{"compound": "alpha-Al2O3", "space_group": "R-3c", "system": "N on O's site next to Si on Al's site, charge -1, spin 1/2, about C1 symmetry, nucleus: Al with 5 O at 1.87 to 2.01 Å and 1 N at 1.92 Å, 3.25 Å from the atom with the most spin", "method": "PBEsol on HSE06 geometries", "remark": "this charge is never the stable one", "quadrupole coupling constant C_Q(²⁷Al) [MHz]": -6.97, "site spin magnetisation (Voronoi-cell integration) [electrons]": 0.006}
{"compound": "wurtzite AlN", "system": "Ca_Al, charge 0, spin 1/2, about Cs symmetry, nucleus: Al with 4 N at 1.86 to 1.94 Å, 1.94 Å from the atom with the most spin", "method": "hybrid DFT (HSE06)", "quadrupole coupling constant C_Q(²⁷Al) [MHz]": 9.21, "η": 0.23, "site spin magnetisation (Voronoi-cell integration) [electrons]": -0.001, "atomic s spin population ρ_s (PAW sphere) [electrons]": -0.002, "integrated p spin density inside the atomic PAW sphere [electrons]": -0.005, "d-orbital spin population in the atom's PAW sphere [electrons]": 0.003}